Calculated properties

| crystal | space group | functional | remark | result |
|---|---|---|---|---|
| C20H12Cd3N14S6 | P-1 | r2SCAN+rVV10 shifted to the HSE06 gap | - | refractive index at 589 nm (at 25° from a) 1.73; refractive index at 589 nm (at 45° from b) 1.83; refractive index at 589 nm (at 19° from c) 2.25 |
| Ca2HfTiP4 | P2/m | r²SCAN | metallic, and in good metals electrons carry most of the heat | bulk over shear modulus 1.50; longitudinal sound speed 6.11 km/s; transverse sound speed 3.63 km/s; mean sound speed 4.02 km/s; Debye temperature 440 K; minimum lattice thermal conductivity 1.0 W/(m K) |